Simulation summary

Crystal & Space group & Case & Theory & Result \\
\hline
NiPd & R-3m & on the lattice of NiFe & GGA-PBEsol & electronic density of states near the Fermi level (within about 0.2 eV) 1.383 states/eV per atom; mean Fermi velocity ⟨v$_F$⟩ 3.494 10⁵ m/s; degree of spin polarisation around E$_F$ -67.82 %; maximum atom-resolved spin moment 0.754 Bohr magnetons \\
MnRuCo$_2$Pb$_2$ & P-3m1 & -0.75% uniaxial strain along [1-100] & GGA-PBEsol & electronic density of states near the Fermi level (within about 0.2 eV) 0.561 states/eV per atom; degree of spin polarisation around E$_F$ 23.70 %; maximum atom-resolved spin moment 3.477 Bohr magnetons \\
C15 TaV2 & Fd-3m & -4.5% biaxial strain in the (001) plane & revTPSS & electronic density of states near the Fermi level (within about 0.2 eV) 1.023 states/eV per atom \\
InSn$_3$ & Fm-3m & +1.6% uniaxial strain along [111] & r²SCAN & electronic density of states near the Fermi level (within about 0.2 eV) 0.570 states/eV per atom; ΔE vs. the undeformed cell 0.021 meV/atom; axial stress under uniaxial loading (tensile positive) -0.503 GPa \\
VNiSi & F-43m & - & r²SCAN & electronic density of states near the Fermi level (within about 0.2 eV) 1.097 states/eV per atom; mean Fermi velocity ⟨v$_F$⟩ 1.551 10⁵ m/s; degree of spin polarisation around E$_F$ 95.02 %; maximum atom-resolved spin moment 0.943 Bohr magnetons \\
Ta$_2$CN & P-6m2 & +2.4% uniaxial strain along [0001] & SCAN & electronic density of states near the Fermi level (within about 0.2 eV) 0.489 states/eV per atom; mean Fermi velocity ⟨v$_F$⟩ 4.072 10⁵ m/s; ΔE vs. the undeformed cell 14.90 meV/atom; axial stress under uniaxial loading (tensile positive) 17.97 GPa \\
tantalum monophosphide (TaP) & P-6m2 & -2.25% biaxial strain in the (11-20) plane, other dimensions held & LDA (VWN) & electronic density of states near the Fermi level (within about 0.2 eV) 0.159 states/eV per atom; mean Fermi velocity ⟨v$_F$⟩ 4.366 10⁵ m/s \\
PtTe2 & P-3m1 & - & rev-vdW-DF2 & electronic density of states near the Fermi level (within about 0.2 eV) 0.429 states/eV per atom \\
NbMoRuCo & Pmmm & -1.2% biaxial strain in the (001) plane & GGA-PBE & electronic density of states near the Fermi level (within about 0.2 eV) 1.060 states/eV per atom; mean Fermi velocity ⟨v$_F$⟩ 4.358 10⁵ m/s; average in-plane stress (tensile positive) -3.038 GPa \\
Ti3Hf2C2N3 & Imm2 & -1% biaxial strain in the (001) plane & GGA-PBE & electronic density of states near the Fermi level (within about 0.2 eV) 0.350 states/eV per atom; ΔE vs. the undeformed cell 4.070 meV/atom; average in-plane stress (tensile positive) -5.784 GPa \\
ZnAg$_2$Sn & Fm-3m & - & GGA-PBEsol & electronic density of states near the Fermi level (within about 0.2 eV) 0.335 states/eV per atom; mean Fermi velocity ⟨v$_F$⟩ 10.75 10⁵ m/s \\
Ir2PtNiSi4 & Pm & - & WC & electronic density of states near the Fermi level (within about 0.2 eV) 0.181 states/eV per atom \\